DFT results

| crystal | symmetry | system | functional | work function [eV] | experiment |
|---|---|---|---|---|---|
| Ca3YZn4 | P4/mmm, no. 123 | (110) face | r2SCAN | 3.2 | - |
| VB3 | C2/m, no. 12 | (40-1) face | r2SCAN | 4.8 | - |
| β1-NiZn | P4/mmm, no. 123 | (101) face, no spin | r2SCAN | 4.8 | - |
| HoPt | Pnma, no. 62 | (210) face | r2SCAN | 3.5 | - |
| fluorite-type NiSi2 | - | (311) face, no spin | PBEsol | 5.0 | NiSi2 (Fm-3m): work function = 5.03 eV |
| YSc2Te | Cmcm, no. 63 | (021) face | r²SCAN+rVV10 | 3.3 | - |
| PtAu | P4/mmm, no. 123 | (102) face | r2SCAN | 5.5 | - |
| Pm4HgS2 | P63/mmc, no. 194 | (0001) face | r²SCAN+rVV10 | 3.4 | - |
| AlB2-type HfB2 | P6/mmm, no. 191 | (10-11) face | r2SCAN | 4.3 | HfB2 (P6/mmm): work function = 3.6 eV (298 K) |
| 9R Li | R-3m, no. 166 | (01-18) face | r²SCAN+rVV10 | 3.1 | Li (phase not stated): work function = 2.9 eV (polycrystal, not well substantiated, field emission) |
| MgTi3Co4 | R-3m, no. 166 | (11-20) face | r2SCAN | 4.3 | - |
| Y12Ni6In | Im-3, no. 204 | (111) face | r2SCAN | 3.3 | - |